DFT results

the gas-phase reaction SiMe3(nBu) → SiMe3 + nBu was studied in CCSD(T)//PBE0-D3(BJ), where its bond dissociation energy at 298 K (as an enthalpy) equals 371.9 kJ/mol.
The etch step *PtCl2 + *Cl → PtCl3(g) (the Pt is an adatom, and takes Cl from the terrace) on Pt(111) at a terrace loading of 3.7 Cl/nm² (in-plane supercell area: 1.07 nm2) was studied in transition-state theory on rev-vdW-DF2//r2SCAN+rVV10 (remark: not checked against measurements; its electronic state is in doubt; the products lie above the transition state), where its lg(k/s⁻¹) for passage over the barrier at 25 °C equals 5.2, its lg(k/s⁻¹) for passage over the barrier at 250 °C equals 8.3 and its lg(k/s⁻¹) for passage over the barrier at 600 °C equals 9.9.